Computed values

## MnNi₇ in Fm3̄m
HSE06 results
energy of formation: -0.13 eV per atom

## Co₄Pt in Immm
vdW-DF-cx results
remark: doubtful: it includes the strain energy of another functional's geometry
energy of formation: 0.00 eV per atom

## CaSn₃Se₄ in Cmmm
MS2 results
remark: doubtful: it includes the strain energy of another functional's geometry
energy of formation: -0.81 eV per atom

## Cu₂ZnSiTe₄ in I4̄
MS0 results
energy of formation: -0.16 eV per atom

## CsRb3H4Se4 in P1
MACE-MPA-0 (machine-learned potential) results
remark: doubtful: it relaxed to a cell whose proportions differ from the given one's by over 8%
energy of formation: -0.74 eV per atom

## TiPd₂Zn in P4/mmm
optB86b-vdW results
energy of formation: -0.55 eV per atom

## Li2SrSiO4 in I-42m
PBEsol results
energy of formation: -2.74 eV per atom

## La₂Pd₂PBiO₂ in P4mm
optB88-vdW results
remark: doubtful: it includes the strain energy of another functional's geometry
energy of formation: -1.94 eV per atom

## Zr2Pt2PbSi in R3m
PBEsol results
energy of formation: -0.89 eV per atom

## Pt₂P₃N in P2₁
HSE06 results
energy of formation: -0.46 eV per atom

## Sr4SnGeO8 in C2/m
r2SCAN results
energy of formation: -2.66 eV per atom

## TaW₂N₃ in Cm
PET-MAD-S 1.6 (machine-learned potential) results
energy of formation: -0.55 eV per atom

## TaPt in P4/nmm
SCAN results
energy of formation: -0.76 eV per atom

## RbAgC₂ in P4/mmm
r²SCAN+SOC results
energy of formation: 0.27 eV per atom

## BGaAl3As5 in Imm2
r2SCAN results
energy of formation: -0.36 eV per atom

## Pb5SSeTe3 in R3m
HSE06 results
energy of formation: -0.50 eV per atom

## ScAgAlSn in Pmmm
HSE06 results
energy of formation: -0.38 eV per atom

## TaIr2Ni in P4/mmm
HSE06 results
energy of formation: -0.61 eV per atom

## Hf₂Ta₃Rh in R3̄m
r2SCAN results
energy of formation: -0.31 eV per atom

## Ba₂SrO₃ in Cmcm
LDA results
energy of formation: -2.94 eV per atom

## ScPt₂Pb in Fm3̄m
r2SCAN results
energy of formation: -0.73 eV per atom

## Cd₅SSeTe₃ in R3m
rev-vdW-DF2 results
energy of formation: -0.47 eV per atom

## CrFe₂ScN in P4/mmm
HSE06 results
remark: doubtful
energy of formation: -0.13 eV per atom

## Ba₂In₃Ge in R3̄m
r2SCAN results
energy of formation: -0.53 eV per atom